bare Cu(100), surface Cu atom (bonded to H and 8 Cu; level with the adsorbate-free surface's top heavy atom; one of 4 alike) beside the adsorbed product of the step H2O → OH* + H* (H2O dissociates at a bond to H), coverage 0.99 per nm²; r²SCAN on r²SCAN+rVV10 geometries (remark: the product may have lower forms); ground-state Bader charge of Cu 0.05 e; Bader charge of Cu with the core hole (hole charge included) 0.51 e